antifluorite Rb2Te by PBE0@PBE -> calculated electronic band gap 3.4 eV [observed: Rb2Te (phase not stated): band gap = 3.3 eV]